First-principles data

antipolar orthorhombic (Pbca) Hf0.5Zr0.5O2 with Ba on 3.12% of the cation sites and compensating vacancies on 1.56% of the O sites, clamped to the polar phase's (111) plane at -1% biaxial strain, in its own lowest orientation, one quasi-random Zr16Hf15BaO63 cell by r²SCAN+rVV10 -> effective number of nearest neighbors of Ba 7.2, average length of bonds to Ba 2.614 angstrom, effective number of nearest neighbors of Hf 6.7, average length of bonds to Hf 2.124 angstrom, effective number of nearest neighbors of Zr 6.7, average length of bonds to Zr 2.142 angstrom